Simulation summary

Ga<sub>2</sub>Ca<sub>3</sub>P<sub>4</sub> [No. 15]
functional: DFT-r2SCAN
shear modulus: 37 GPa
Young's modulus: 92 GPa

TiLa<sub>3</sub>O [No. 221]
functional: DFT-PBEsol
shear modulus: 35 GPa
Young's modulus: 90 GPa

CrSc<sub>3</sub>O<sub>6</sub> [No. 148]
functional: DFT-r2SCAN
shear modulus: 87 GPa
Young's modulus: 226 GPa

GaSiP [No. 160]
functional: DFT-r2SCAN
shear modulus: 61 GPa
Young's modulus: 149 GPa

TaVW [P4/nmm]
functional: DFT-r2SCAN
shear modulus: 50 GPa
Young's modulus: 139 GPa

Pb<sub>3</sub>Pa [No. 221]
functional: DFT-PBEsol
shear modulus: 29 GPa
Young's modulus: 77 GPa

α-BaTiP<sub>2</sub>O<sub>8</sub>
functional: DFT-r2SCAN
shear modulus: 46 GPa
Young's modulus: 113 GPa

Sn<sub>2</sub>Hg<sub>3</sub>Rb<sub>2</sub>S<sub>8</sub> [No. 14]
functional: r2SCAN+rVV10
shear modulus: 9 GPa
Young's modulus: 23 GPa

Mo<sub>2</sub>ScBi<sub>3</sub>O<sub>12</sub> [No. 15]
functional: DFT-r2SCAN
shear modulus: 38 GPa
Young's modulus: 95 GPa

Bi<sub>2</sub>Ge<sub>2</sub>S<sub>5</sub> [No. 164]
functional: r2SCAN+rVV10
shear modulus: 27 GPa
Young's modulus: 67 GPa

GeS<sub>2</sub> [No. 227]
functional: DFT-r2SCAN
shear modulus: 39 GPa
Young's modulus: 97 GPa
expt.: GeS2 (amorphous): shear modulus = 6.06 GPa (glass, listed for glass transition range), Young's modulus = 20 GPa

Zn<sub>3</sub>NiTi [No. 221]
functional: DFT-r2SCAN
shear modulus: 68 GPa
Young's modulus: 175 GPa

PtSc<sub>4</sub>Te [No. 62]
functional: DFT-r2SCAN
shear modulus: 39 GPa
Young's modulus: 102 GPa

TlAgO2 [R-3m]
functional: r2SCAN+rVV10
shear modulus: 16 GPa
Young's modulus: 45 GPa

GaHg<sub>2</sub>AgSe<sub>4</sub> [No. 8]
functional: r2SCAN+rVV10
shear modulus: 13 GPa
Young's modulus: 35 GPa

Ca<sub>3</sub>Se<sub>2</sub>S [No. 9]
functional: r2SCAN+rVV10
shear modulus: 6 GPa
Young's modulus: 16 GPa

Ni4Al3Ge [R3]
functional: DFT-r2SCAN
shear modulus: 88 GPa
Young's modulus: 225 GPa

Al<sub>5</sub>CoMn [No. 63]
functional: DFT-r2SCAN
shear modulus: 79 GPa
Young's modulus: 193 GPa

Zr<sub>3</sub>O<sub>3</sub>N<sub>2</sub> [No. 63]
functional: r2SCAN+rVV10
shear modulus: 67 GPa
Young's modulus: 179 GPa

AlLu<sub>3</sub>O<sub>6</sub> [No. 148]
functional: DFT-r2SCAN
shear modulus: 80 GPa
Young's modulus: 209 GPa

CaSc4O6 [C2/m]
functional: DFT-r2SCAN
shear modulus: 96 GPa
Young's modulus: 237 GPa

Co<sub>2</sub>La<sub>2</sub>Ge<sub>2</sub>N [No. 12]
functional: DFT-r2SCAN
shear modulus: 48 GPa
Young's modulus: 124 GPa

La5Ni4Cu2In11 [Cmmm]
functional: DFT-r2SCAN
shear modulus: 35 GPa
Young's modulus: 92 GPa

CuCo<sub>2</sub>Ge<sub>2</sub> [No. 62]
functional: DFT-r2SCAN
shear modulus: 58 GPa
Young's modulus: 154 GPa

Al<sub>2</sub>La<sub>2</sub>Ge [No. 63]
functional: DFT-r2SCAN
shear modulus: 46 GPa
Young's modulus: 112 GPa

CoFe<sub>7</sub> [No. 166]
functional: DFT-r2SCAN
shear modulus: 69 GPa
Young's modulus: 185 GPa

Gd<sub>5</sub>S<sub>7</sub> [No. 12]
functional: r2SCAN+rVV10
shear modulus: 40 GPa
Young's modulus: 102 GPa

Ni<sub>2</sub>CaLiP<sub>2</sub> [No. 164]
functional: r2SCAN+rVV10
shear modulus: 62 GPa
Young's modulus: 155 GPa

Hf<sub>3</sub>Rb<sub>4</sub>S<sub>14</sub> [No. 15]
functional: r2SCAN+rVV10
shear modulus: 11 GPa
Young's modulus: 29 GPa

ZrGeSi [No. 15]
functional: DFT-r2SCAN
shear modulus: 95 GPa
Young's modulus: 228 GPa

SnP<sub>4</sub>O<sub>12</sub> [No. 60]
functional: DFT-r2SCAN
shear modulus: 20 GPa
Young's modulus: 46 GPa

B2 CoGa [Pm-3m]
functional: DFT-r2SCAN
shear modulus: 93 GPa
Young's modulus: 238 GPa